Simulation summary

* SrAgGaSn2 [I-4m2]: DFT-r2SCAN permittivity at 633 nm (ε1) 2.2, permittivity at 633 nm (ε2) 24
* Zr₇Sn [Fm-3m]: DFT-r2SCAN permittivity at 633 nm (ε1) -2.0, permittivity at 633 nm (ε2) 16
* Rb₃Ag₂PdCl₉ [P-3m1]: r2SCAN+rVV10 permittivity at 633 nm (ε1) -1.4, permittivity at 633 nm (ε2) 3.2
* Sc5MgPd4 [P4/mmm]: DFT-r2SCAN permittivity at 633 nm (ε1) -6.1, permittivity at 633 nm (ε2) 8.3
* ScNi₂In [Pmma]: DFT-r2SCAN permittivity at 633 nm (ε1) -3.9, permittivity at 633 nm (ε2) 19
* HfNbCu₂Sn₄ [P4mm]: DFT-r2SCAN permittivity at 633 nm (ε1) 5.8, permittivity at 633 nm (ε2) 28
* Sc₂Pd₂Bi [P4/mbm]: DFT-r2SCAN permittivity at 633 nm (ε1) -0.89, permittivity at 633 nm (ε2) 23
* Ir2VSi [P4/mmm]: DFT-r2SCAN permittivity at 633 nm (ε1) 20, permittivity at 633 nm (ε2) 20
* Li3Ba2CdBi4 [P-4m2]: r2SCAN+rVV10 permittivity at 633 nm (ε1) 9.0, permittivity at 633 nm (ε2) 7.3
* MgPdZn₁₁ [C2/m]: DFT-r2SCAN permittivity at 633 nm (ε1) -23, permittivity at 633 nm (ε2) 26
* CaMgCu₄ [F-43m]: DFT-r2SCAN permittivity at 633 nm (ε1) -14, permittivity at 633 nm (ε2) 12
* Y₄Ru₂CuZn [R-3m]: DFT-r2SCAN permittivity at 633 nm (ε1) -1.5, permittivity at 633 nm (ε2) 14
* Ru₄IrGa₅ [P4/mmm]: DFT-r2SCAN permittivity at 633 nm (ε1) 1.8, permittivity at 633 nm (ε2) 6.6
* CeZn₂ [Imma]: DFT-r2SCAN permittivity at 633 nm (ε1) -7.3, permittivity at 633 nm (ε2) 20
* Mg₄Pd₁₅Bi [P4/mmm]: DFT-r2SCAN permittivity at 633 nm (ε1) -6.1, permittivity at 633 nm (ε2) 23
* Y₃PdAl₅ [P-62m]: DFT-r2SCAN permittivity at 633 nm (ε1) 2.7, permittivity at 633 nm (ε2) 23
* Y₂Ru₂Ga [Immm]: DFT-r2SCAN permittivity at 633 nm (ε1) 2.5, permittivity at 633 nm (ε2) 16
* Mg₃Au₂ [I4/mmm]: DFT-r2SCAN permittivity at 633 nm (ε1) -22, permittivity at 633 nm (ε2) 15
* Y₂Ru₅AlSi₂ [P4/mbm]: DFT-r2SCAN permittivity at 633 nm (ε1) 7.4, permittivity at 633 nm (ε2) 13
* Pd₄Cu₃Sb [Pmma]: DFT-r2SCAN permittivity at 633 nm (ε1) -7.4, permittivity at 633 nm (ε2) 17
* ScMg₃Ir₈ [P3m1]: DFT-r2SCAN permittivity at 633 nm (ε1) -2.2, permittivity at 633 nm (ε2) 33
* Y₃Cu₂Au [P4/mmm]: DFT-r2SCAN permittivity at 633 nm (ε1) -4.0, permittivity at 633 nm (ε2) 5.8
* Fe₂RhPd [P4/mmm]: DFT-r2SCAN permittivity at 633 nm (ε1) 3.5, permittivity at 633 nm (ε2) 28
* ZrRuAl₂ [P4/mmm]: DFT-r2SCAN permittivity at 633 nm (ε1) 2.0, permittivity at 633 nm (ε2) 10
* CaCuZn₁₁ [C2/m]: DFT-r2SCAN permittivity at 633 nm (ε1) -15, permittivity at 633 nm (ε2) 27
* MgIr₃B₄ [Cmcm]: DFT-r2SCAN permittivity at 633 nm (ε1) 15, permittivity at 633 nm (ε2) 14
* Tm3Cu4Sn4 [Immm]: DFT-r2SCAN permittivity at 633 nm (ε1) 5.3, permittivity at 633 nm (ε2) 18
* Ba₂Au₃ZnGe₄ [P-4m2]: DFT-r2SCAN permittivity at 633 nm (ε1) -2.1, permittivity at 633 nm (ε2) 12
* Ca2InN [R-3m]: DFT-r2SCAN permittivity at 633 nm (ε1) -3.8, permittivity at 633 nm (ε2) 3.9
* Pd₃InSb₂ [Cmcm]: DFT-r2SCAN permittivity at 633 nm (ε1) -10, permittivity at 633 nm (ε2) 16
* Hf₆C₂N₃ [P-31m]: DFT-r2SCAN permittivity at 633 nm (ε1) 4.1, permittivity at 633 nm (ε2) 16
* ordered ScGe₀.₅Si₀.₅ [P2₁/m]: DFT-r2SCAN permittivity at 633 nm (ε1) 6.0, permittivity at 633 nm (ε2) 13